crystal  symmetry  functional  result
hexagonal Y2FeIn3  #194  r²SCAN  indium 5p occupation number per atom 2.4; normalized first moment of the occupied In 5p projected density of states about E_F -2.91 eV
cubic ScMnRuH6  #216  r²SCAN  formation enthalpy -0.35 eV atom⁻¹
tetragonal K2MgSnPo4  #121  r2SCAN+rVV10  theoretical band-gap energy 0.80 eV
monoclinic CrMn3Ge  #8  r²SCAN  resistivity × MFP, worst axis 28.9 ×10⁻¹⁶ Ω m²